formula; symmetry; method; result
Y(IO3)3; P21/c; r²SCAN; "mean net atomic charge of Y from Bader analysis 2.37 e; mean net atomic charge of I from Bader analysis 2.71 e; mean net atomic charge of O from Bader analysis -1.17 e"
Pt3CuAs8; R-3; r²SCAN; "mean net atomic charge of Pt from Bader analysis -0.36 e; mean net atomic charge of Cu from Bader analysis 0.22 e; mean net atomic charge of As from Bader analysis 0.11 e"
Mg2Ag2Au3; C2/m; r²SCAN; "mean net atomic charge of Mg from Bader analysis 1.60 e; mean net atomic charge of Ag from Bader analysis -0.30 e; mean net atomic charge of Au from Bader analysis -0.87 e"
RbCaAs; P4/nmm; r2SCAN+rVV10; "mean net atomic charge of Rb from Bader analysis 0.72 e; mean net atomic charge of Ca from Bader analysis 1.37 e; mean net atomic charge of As from Bader analysis -2.09 e"
NaTlZnI4; P21/m; r2SCAN+rVV10; "mean net atomic charge of Na from Bader analysis 0.88 e; mean net atomic charge of Tl from Bader analysis 0.65 e; mean net atomic charge of Zn from Bader analysis 0.80 e; mean net atomic charge of I from Bader analysis -0.58 e"
Zr6FeCo; Amm2; r²SCAN; "mean net atomic charge of Zr from Bader analysis 0.64 e; mean net atomic charge of Fe from Bader analysis -1.86 e; mean net atomic charge of Co from Bader analysis -1.96 e"
K3Tl2AgCl6; C2/m; r2SCAN+rVV10; "mean net atomic charge of K from Bader analysis 0.85 e; mean net atomic charge of Tl from Bader analysis 0.71 e; mean net atomic charge of Ag from Bader analysis 0.62 e; mean net atomic charge of Cl from Bader analysis -0.77 e"
Np(BF4)3; P63/m; r2SCAN+U; "mean net atomic charge of Np from Bader analysis 2.50 e; mean net atomic charge of B from Bader analysis 2.52 e; mean net atomic charge of F from Bader analysis -0.84 e"